Formula; Symmetry; Method; Net moment [μB/atom]
Li2MgSiTe4; I-42m; r²SCAN+rVV10; 0.0
BaAlGe; P63/mmc; r²SCAN+rVV10; 0.0
SnTa2O6; C2/c, no. 15; r²SCAN+rVV10; 0.0
BaB2S4; I422; r²SCAN+rVV10; 0.0
langbeinite-type Rb2Mg2W3O12; -; r²SCAN; 0.0
NiAs-type nickel bismuthide; P63/mmc, no. 194; r²SCAN; 0.0
Rb3TaO4; Cm, no. 8; r²SCAN+rVV10; 0.0
YbPdAl; Pnma, no. 62; r²SCAN; 0.0